Formula & Space group & Case & Functional & Remark & Result \\
\hline
rhodium silver germanide (Rh2AgGe) & #123 & 67% unlike-species pairs, P4/mmm ordering & hybrid DFT (HSE06) & - & density of states within about 0.4 eV of the Fermi level 0.427 states/eV per atom \\
hafnium zirconium vanadium nitride (HfZr2VN4) & #8 & -0.75% uniaxial deformation along [100] & DFT-PBEsol & - & density of states within about 0.4 eV of the Fermi level 0.404 states/eV per atom; largest spin moment on one atom 0.927 μB; energy relative to the unstrained cell 0.786 meV/atom; uniaxial stress, positive in tension -2.817 GPa \\
Ag3TlGa2Se6 & C2/m & - & BEEF-vdW & - & density of states within about 0.4 eV of the Fermi level 0.471 states/eV per atom \\
iron boride (Fe3B) & #62 & +1.5% uniaxial deformation along [001] & DFT-PBEsol & - & density of states within about 0.4 eV of the Fermi level 1.014 states/eV per atom; spin polarisation near the Fermi level 10.32 %; largest spin moment on one atom 2.083 μB; energy relative to the unstrained cell 1.751 meV/atom; uniaxial stress, positive in tension 3.772 GPa \\
titanium molybdenum tantalum sulfide (TiMo2TaS8) & #187 & -0.8% uniaxial deformation along [1-100] & TASK & - & density of states within about 0.4 eV of the Fermi level 0.274 states/eV per atom \\
Ta2Ir5RuGe4 & I4/mmm & +2.4% biaxial strain in the (001) plane & mBEEF & - & density of states within about 0.4 eV of the Fermi level 0.599 states/eV per atom \\
Ti3TaSi4C8 & #160 & 6 GPa & DFT-PBEsol & - & density of states within about 0.4 eV of the Fermi level 0.176 states/eV per atom \\
Ba2Mg4CoPt & Amm2 & Amm2 order with 44% unlike pairs & SOGGA11 & - & density of states within about 0.4 eV of the Fermi level 0.892 states/eV per atom; spin polarisation near the Fermi level -25.84 %; largest spin moment on one atom 0.757 μB \\
Pd-Ag-Au-Zn compound Pd6AgAuZn4 & #139 & - & DFT (r2SCAN) & - & density of states within about 0.4 eV of the Fermi level 0.229 states/eV per atom \\
CuSrO6I & #163 & - & MN12-L & doubtful: the average over energy may be far from the value at the Fermi level itself, and can even change the other way & density of states within about 0.4 eV of the Fermi level 0.534 states/eV per atom \\
Ag-Cu-Sn compound Ag8CuSn3 & #156 & 0.5 GPa & r2SCAN+D3(BJ) & doubtful & density of states within about 0.4 eV of the Fermi level 0.341 states/eV per atom \\
niobium oxide (Nb4O5) & #137 & - & DFT-PBEsol & - & density of states within about 0.4 eV of the Fermi level 0.311 states/eV per atom \\
Ca-Ni-Cu-Ag compound Ca2Ni6Cu3Ag & #44 & - & SOGGA & - & density of states within about 0.4 eV of the Fermi level 0.996 states/eV per atom \\
ZrCo6Pb4Si2 & P-6m2 & - & DFT (LDA) & - & density of states within about 0.4 eV of the Fermi level 0.969 states/eV per atom \\
BaPd4O8 & R-3m & - & DFT (r2SCAN) & - & density of states within about 0.4 eV of the Fermi level 0.811 states/eV per atom \\
Zn4AuLi3Pd4Ba4 & #160 & - & DFT-PBEsol & - & density of states within about 0.4 eV of the Fermi level 0.498 states/eV per atom; shear modulus (Hill average) 16.57 GPa; Young's modulus (Hill average) 44.15 GPa; elastic constant C11 83.35 GPa; elastic constant C12 43.93 GPa; elastic constant C13 23.49 GPa \\
tantalum niobium boride (TaNbB4) & #65 & - & DFT-PBEsol & - & density of states within about 0.4 eV of the Fermi level 0.311 states/eV per atom; shear modulus (Hill average) 212.8 GPa; Young's modulus (Hill average) 519.8 GPa; highest zone-centre vibration of the computed cell 805.0 cm⁻¹; energy relative to the P6/mmm order -0.406 meV/atom; Poisson's ratio (Hill average) 0.221 \\
Cr-Zn-Ga compound Cr2ZnGa & #139 & - & DFT (r2SCAN) & doubtful & density of states within about 0.4 eV of the Fermi level 0.484 states/eV per atom; largest spin moment on one atom 2.772 μB \\
orthorhombic Ni2Si & - & (100) plane strained biaxially by -2.25%, remaining dimensions unchanged & DFT (LDA) & - & density of states within about 0.4 eV of the Fermi level 0.376 states/eV per atom \\
Pd4ZrW2Ge2Si2 & #71 & - & DFT-PBEsol & - & density of states within about 0.4 eV of the Fermi level 0.581 states/eV per atom \\
tantalum tungsten titanium carbide (Ta2W3TiC6) & #99 & - & rSCAN & - & density of states within about 0.4 eV of the Fermi level 0.383 states/eV per atom \\
Ru5Ni2Si2Ge2 & P3m1 & - & DFT (LDA) & - & density of states within about 0.4 eV of the Fermi level 0.806 states/eV per atom \\
Ti2Ag & Fmmm & - & DFT-PBEsol & - & density of states within about 0.4 eV of the Fermi level 0.807 states/eV per atom \\
Nb7C2N5 & Immm & +2% biaxial strain in the (010) plane, other dimensions held & SCAN+rVV10 & - & density of states within about 0.4 eV of the Fermi level 0.421 states/eV per atom \\